crystal; system; functional; remark; result
am-SiO2 with a surface F concentration of 4.1 at./nm²; "C atom (bonded to 2 H, N and C; one of 4 alike) of intact adsorbed Hf(NEtMe)4, coverage = 0.69/nm2"; PBEsol ΔSCF on r2SCAN+rVV10 geometries; "not checked against measurements; one small patch, and a learned potential made the glass; the surface is metastable, as it has a lower form"; carbon 1s core-electron binding energy shift (ΔCEBE) from C bonded to 2 H, N and C in gaseous tetrakis(ethylmethylamino)hafnium 0.47 eV
fluorinated monoclinic HfO2(001), with 7.6 bridging F per nm²; C atom (bonded to O and 2 C, and to O of the surface) of intact adsorbed hexafluoroacetylacetone (enol), coverage 0.95 per nm²; HSE06 ΔSCF on r2SCAN+rVV10 geometries; "not checked against measurements; one of several forms of this termination; the surface is metastable, as it has a lower form; at best metastable, as a reacted form is lower"; C 1s core-level shift vs. gas-phase hexafluoroacetylacetone (reference C bonded to O and 2 C, 1.31, 1.36 and 1.52 Å from its non-H neighbours) 0.47 eV